Simulation summary

GaAl3Ca4As4O4 (space group No. 8) was studied in MACE-MPA-0+D3(BJ) (machine-learned potential), where its bulk elastic modulus equals 75 GPa.
Mg2NbN3 (space group C2/c) was studied in r²SCAN, where its bulk elastic modulus equals 158 GPa.
Within PET-MAD-S 1.6 (machine-learned potential), Hg2AgBSe4 (space group No. 82) is found to have a bulk elastic modulus of 59 GPa.
Sn3Pd2RhYLa2 (space group No. 38) was studied in GGA-PBEsol, where its bulk elastic modulus equals 101 GPa.
RuFeK2S6 (space group No. 160) was studied in r²SCAN, where its bulk elastic modulus equals 36 GPa.
Within SevenNet-l3i5 (machine-learned potential), Ru2Sn3Pb (space group Fmm2) is found to have a bulk elastic modulus of 92 GPa.
Si2GeC2 (space group Cm) was studied in PET-OMat-S (machine-learned potential), where its bulk elastic modulus equals 156 GPa.
Zn4Au2EuSrGe2 (space group No. 38) was studied in r²SCAN, where its bulk elastic modulus equals 76 GPa.
Within GGA-PBEsol, CaLa3Pt2 (space group Pmc21) is found to have a bulk elastic modulus of 54 GPa.
NaSe (space group No. 194) was studied in r²SCAN, where its bulk elastic modulus equals 25 GPa.
face-centered cubic Pt was studied in MACE-MPA-0 (machine-learned potential), where its bulk elastic modulus equals 250 GPa. In experiments on it, the bulk modulus is 278.3 GPa (300 K).
Nb2VW9 (space group Immm) was studied in r²SCAN, where its bulk elastic modulus equals 284 GPa.
Within PET-OMAD-S (machine-learned potential), Mg3AlSc2Cd2 (space group Immm) is found to have a bulk elastic modulus of 57 GPa.
IrVNbTi (space group No. 216) was studied in GGA-PBEsol, where its bulk elastic modulus equals 226 GPa.
CdAg2GeTe4 (space group No. 82) was studied in PET-OMat-S (machine-learned potential), where its bulk elastic modulus equals 38 GPa.
Within GGA-PBEsol, SnTi2Mg (space group No. 123) is found to have a bulk elastic modulus of 98 GPa.
Within r²SCAN, Co2MgCa2 (space group No. 12) (remark: doubtful: it relaxed to a cell whose proportions differ from the given one's by over 8%) is found to have a bulk elastic modulus of 46 GPa.
Within GGA-PBEsol, GaAl3Ni2Y2 (space group No. 8) is found to have a bulk elastic modulus of 99 GPa.
GaAl3P3Bi (space group No. 160) was studied in PET-OMAD-S (machine-learned potential), where its bulk elastic modulus equals 67 GPa.
Within GGA-PBEsol, Ba2SrMg (space group P4/mmm) is found to have a bulk elastic modulus of 13 GPa.
Cr3S4-type Co3Se4 was studied in GGA-PBEsol, where its bulk elastic modulus equals 116 GPa.
Within GGA-PBEsol, Ag2PtMg6 (space group No. 164) is found to have a bulk elastic modulus of 60 GPa.
YHfIr2 (space group P4/mmm) was studied in PET-OMAD-S (machine-learned potential), where its bulk elastic modulus equals 161 GPa.
Ni2Co2Fe (space group No. 166) was studied in r²SCAN, where its bulk elastic modulus equals 212 GPa.